Calculated properties

crystal & case & theory & remark & log k (base 10, k in s⁻¹) for the surface reaction from the adsorbed state at 250 °C \\
\hline
W(110) (clean surface) & reaction [C2H3O2]* + AlMe2(OiPr) → Me* + [C2H3O2]AlMe(OiPr)* (AlMe2(OiPr) = isopropoxodimethylaluminium) at a full inhibitor layer of acetic acid (bound by AcOH → C2H3O2* + ½ H2; 7.4 per nm²), less one molecule per cell,, 1.48 nm² periodic slab, gas held at 10 Pa & transition-state theory on optB88-vdW//r2SCAN+rVV10 & not checked against measurements; with estimated vibrations & -10.9 \\
amorphous Al2O3 surface with an OH density of 7.2 nm⁻² & reaction O-H* + HfCp(OMe)3 → O-Hf(OMe)3* + CpH (HfCp(OMe)3 = (cyclopentadienyl)trimethoxohafnium), 1.11 nm² periodic slab, gas held at 10 Pa & transition-state theory on ωB97M-V//r2SCAN+rVV10 & r2SCAN+rVV10 missed its lab check on sticking probabilities; a higher saddle may lie on the way; a lower path may exist; crowded by its periodic images; one patch of a glass that a learned potential made; other bonds change too; the slab has a lower form; with estimated vibrations & 1.1 \\